formula; space group; system; method; remark; result
pristine Cu(111); -; "reaction Ru(tmm)(CO)3 → Ru(CO)3* + tmm* (Ru(tmm)(CO)3 = tricarbonyl(trimethylenemethane)ruthenium) at a full inhibitor layer of benzenethiol (bound by PhSH → C6H5S* + ½ H2; 5.4 per nm²), less one molecule per cell,, 1.48 nm² surface unit cell, gas-phase pressure of 10 Pa"; transition-state theory on r2SCAN+rVV10; "not checked against measurements; a lower path may exist; from a constrained structure, not a true saddle; includes a rearrangement of the surface; the final products' energy is unknown; the inhibitors move aside, over an unknown barrier; the top may be a constrained point on the way into the layer; with estimated vibrations"; "log₁₀ of the net reaction rate per surface site (s⁻¹) at 150 °C, side reactions ignored -45.1; log₁₀ of the net reaction rate per surface site (s⁻¹) at 250 °C, side reactions ignored -36.6; log₁₀ of the net reaction rate per surface site (s⁻¹) at 350 °C, side reactions ignored -30.8"
interstitial fluorine in amorphous indium gallium zinc oxide (In:Ga:Zn = 3:1:2); -; site occupied as fluoride at defect charge -1, F bound 1.99 Å from Ga and 2.28 Å from In, electron chemical potential at the CBM, ½F₂ reference state; r2SCAN; "a learned potential made the glass; not checked against measurements; one site in one model"; defect formation energy, q = -1 -2.90 eV
the reaction SiClI2* → SiClI* + I* on Co/Si-terminated CoSi(100); -; -; r2SCAN+rVV10//rev-vdW-DF2; "the same calculation in rev-vdW-DF2 missed its lab check; the slab's lower magnetic state isn't used"; E_TS − E_IS, with the adsorbed reactant as initial state 0.21 eV
adlayer of TiCp on N/Ti-terminated TiN(100); -; 1.07 nm² of surface per periodic cell; rev-vdW-DF2; -; "mean Bader charge per adsorbate at 4.7 per nm² 0.25 e; eΦ at an adsorbate coverage of 5.6 per nm² 3.92 eV; mean Bader charge per adsorbate at 5.6 per nm² 0.25 e"
bare RuAl (110) substrate; -; "surface Ru atom (bonded to 6 Al and 4 Ru, and to 2 C and Co of the adsorbate; 0.1 Å above the adsorbate-free surface's top heavy atom) beside reacted dicobalt hexacarbonyl tert-butylacetylene (split into C10H9Co2O4 (on Al and Ru), 2 × CO (on Ru) and H (on Ru)), surface coverage 1.00 nm⁻²"; PBEsol ΔSCF on r2SCAN+rVV10 geometries; "its lab check passed, but had no case like this; its calibration, in a metal, may not carry over; other products may be lower"; Ru 3d5/2 core-level binding energy relative to E_F (calibrated against one experimental peak) 279.35 eV
cubic Y₂O₃; Ia3̄; Zn interstitial (Znᵢ); r2SCAN; "the spin is unsure; a lower state may be missing; the guest may have taken a host atom's site"; unpaired electron count at charge -2 0.0
ligand substitution [Pb(H₂O)₆]²⁺ + C₆H₄N₃⁻ ⇄ [Pb(C₆H₄N₃)(H₂O)₅]⁺ + H₂O in aqueous medium; -; ligand, in any protonation state: benzotriazole; r2SCAN-D4/SMD//B3LYP-D4 with no outer waters; "the same calculation in ωB97M-V/SMD missed its lab check; the method's mean absolute error on like measurements is 8.8 log units"; base-10 logarithm of the binding constant K at 25 °C 6.1
the reaction Si2H6* → 2 SiH3* on Si-terminated CoSi2(111) precovered with 16.1 Si per nm²; -; 1.12 nm² cell; harmonic transition-state theory on rev-vdW-DF2; this method missed its lab check on clean surfaces' barriers; "log10(k_f/s⁻¹) at 200 °C 1.6; log10(k_f/s⁻¹) at 300 °C 3.4; log10(k_f/s⁻¹) at 400 °C 4.6; log10 of the reverse reaction rate per site in s⁻¹ at unit coverages and 300 °C -7.1; log10 of the reactive sticking coefficient at 300 °C -8.9"
amorphous WO₃ with 4.1 × 10¹⁴ OH/cm² (model of W native oxide); -; "reaction O-H* + Ru(tmm)(CO)3 → O-Ru(CO)3(tmm·H)* (Ru(tmm)(CO)3 = tricarbonyl(trimethylenemethane)ruthenium) at a full inhibitor layer of acetic acid (bound by AcOH + OH* → C2H3O2* + H2O; 3.4 per nm²), less one molecule per cell,, cell footprint 1.46 nm²"; rev-vdW-DF2//r2SCAN+rVV10; "not checked against measurements; one patch of a glass that a learned potential made"; reaction energy to the adsorbed products, relative to the separated reactants -0.50 eV
isolated Pt atom on a suspended pristine 1H-NbS₂ monolayer; -; -; rev-vdW-DF2; the same calculation in r2SCAN+rVV10 missed its lab check; "binding energy at the most stable site, relative to the free atom (positive = bound) 4.40 eV; saddle-point energy for permeation relative to the free atom -2.17 eV; relative energy of the deepest site (zero: Pt atom in its bulk) 1.51 eV; relative energy of the pass-through transition state (zero: Pt atom in its bulk) 3.73 eV"
pristine Mo(110); -; "reaction MoO2Cl2 → MoOCl2* + O* at a full inhibitor layer of butanal (bound by butanal → C4H7O* + ½ H2; 5.9 per nm²), cell footprint 1.54 nm²"; rev-vdW-DF2//r2SCAN+rVV10; "not checked against measurements; from a constrained structure, not a true saddle; the top may be a constrained point on the way into the layer"; "apparent activation energy relative to the separated reactants 0.76 eV; ΔE‡ shift of the TS level by the inhibitor (inhibited − uninhibited, best site on each) 5.41 eV"
two-atom system of uncharged Cu and Pt in free space; -; energies in the center-of-mass system, classical scattering by the repulsive branch of the lowest state identified; scalar-relativistic PBE0; not checked against measurements; "diffusion cross section at 100 eV 4.37 Å²; diffusion cross section at 300 eV 2.83 Å²; diffusion cross section at 1000 eV 1.63 Å²; diffusion cross section at 3000 eV 0.922 Å²"